DFT results

| Formula | Space group | Case | Theory | Remark | log10 of the diffusion coefficient in m²/s at 100 °C | log10 of the diffusion coefficient in m²/s at 400 °C | log10 of the diffusion coefficient in m²/s at 800 °C | Apparent activation energy of the diffusion coefficient at 400 °C [eV] | log₁₀[D₀/(m² s⁻¹)] at 400 °C |
|---|---|---|---|---|---|---|---|---|---|
| TiB2 | P6/mmm | N migration by the interstitial mechanism, in the slowest direction, within the (001) plane | r²SCAN+rVV10 + harmonic transition-state theory on rescaled r²SCAN geometries and vibrations | not checked against measurements; one hop wasn't confirmed by a DFT saddle, so a barrier may be higher; most of the impurity would be trapped at vacancies, so a measured diffusivity would be lower; reaching this path from the most stable site may cost more | -12.2 | -10.3 | -9.4 | 0.32 | -7.9 |